Calculated properties

When KSi2N3 (space group #36) is calculated with r2SCAN, the rms displacement u_rms of N along [100] at T = 298 K is 0.061 Å, the N rms displacement from equilibrium along b, ⟨u_b²⟩^(1/2), at 298 K is 0.063 Å and the u_rms,∥c(N, 298 K) is 0.062 Å.
We ran r2SCAN on Y5Ge4 (space group #64) (600 K) and found that its cubic-to-harmonic force ratio in percent at classical thermal displacements is 23, its four-phonon share of heat-carrying phonon scattering in per cent is 15 and its percentage contribution of tunneling to thermal conductivity is 25.
We ran r2SCAN on V2Mg2SrO8 (space group #110) (600 K) and found that its phonon thermal conductivity along the a axis is 1.3 W/m-K, its κL along b is 1.3 W/m-K and its c-axis lattice thermal conductivity is 1.8 W/m-K.
We ran r2SCAN+rVV10 on Ho2Cs3Br9 (space group #167) (300 K) and found that its phonon frequency at 50% of cumulative κ_lat (grain size 100 nm) is 24 cm⁻¹ and its phonon frequency at 90% of cumulative κ_lat (grain size 100 nm) is 145 cm⁻¹.
When 6H-ZnSe (space group P63mc) is calculated with r2SCAN, the NLO coefficient d_powder is 13.6 pm/V, the maximum SHG coefficient d for parallel pump and harmonic polarizations is 25.8 pm/V and the Miller's rule coefficient Δ is 0.088 pm/V.
We ran r2SCAN+U on NiCu2F9 (space group #5) (remark: without LO-TO splitting) and found that its maximum zone-center phonon frequency (no LO-TO splitting) is 634 cm⁻¹.
When ThP2S6 (space group P42/m) is calculated with r2SCAN+rVV10, the volume is 26 Å3/atom.
We ran r2SCAN+SOC on p-type carriers in langasite-type TaAl3Sr3Si2O14 and found that its S (900 K, doping 1e+18 cm⁻³) is 815 μV/K, its S (900 K, doping 1e+19 cm⁻³) is 617 μV/K, its S (900 K, doping 1e+20 cm⁻³) is 418 μV/K and its S (900 K, doping 1e+21 cm⁻³) is 219 μV/K.